{"compound": "tetragonal Sc3Ni2Hg", "space_group": "P4/mmm", "method": "PBEsol", "formation energy [eV/atom]": -0.51}
{"compound": "monoclinic MgSn2ZnTe4", "space_group": "C2/m", "method": "HSE06", "formation energy [eV/atom]": -0.42}
{"compound": "trigonal K2GaO2F", "space_group": "P-3m1", "method": "r2SCAN+rVV10", "remark": "doubtful: it includes the strain energy of another functional's geometry", "formation energy [eV/atom]": -2.25}
{"compound": "orthorhombic W2B3", "space_group": "Imm2", "method": "PBEsol", "formation energy [eV/atom]": -0.35}
{"compound": "trigonal Sn2HfS2Se4", "space_group": "P3m1", "method": "LDA", "remark": "doubtful: it includes the strain energy of another functional's geometry", "formation energy [eV/atom]": -0.74}
{"compound": "Al2SiS", "space_group": "I-42d", "method": "revTPSS", "remark": "doubtful: it includes the strain energy of another functional's geometry", "formation energy [eV/atom]": -0.33}
{"compound": "monoclinic Zr2TeSe6", "space_group": "C2/m", "method": "MACE-MPA-0 (machine-learned potential)", "formation energy [eV/atom]": -0.89}
{"compound": "hexagonal TaVGe", "space_group": "P-62m", "method": "PBEsol", "formation energy [eV/atom]": -0.39}
{"compound": "PdCuAl2", "space_group": "Fm-3m", "method": "LDA", "formation energy [eV/atom]": -0.57}
{"compound": "trigonal PbSi2CGe2", "space_group": "P3m1", "method": "PBEsol", "formation energy [eV/atom]": 0.40}
{"compound": "orthorhombic TiRuNiZn", "space_group": "Pmmm", "method": "LDA", "formation energy [eV/atom]": -0.46}
{"compound": "monoclinic Sc2InAlGaN5", "space_group": "Cm", "method": "r2SCAN+D3(BJ)-ATM", "remark": "doubtful: it includes the strain energy of another functional's geometry", "formation energy [eV/atom]": -1.15}
{"compound": "trigonal Rh3Zn2Sb", "space_group": "P-3m1", "method": "BEEF-vdW", "formation energy [eV/atom]": -0.44}
{"compound": "tetragonal AgCuCdSiTe4", "space_group": "I-4", "method": "r2SCAN+SOC", "formation energy [eV/atom]": -0.22}
{"compound": "La2P", "space_group": "Pnnm", "method": "WC", "formation energy [eV/atom]": -0.95}
{"compound": "tetragonal ordered SrMg0.5Zn0.5", "space_group": "P4/mmm", "method": "PBEsol", "formation energy [eV/atom]": -0.10}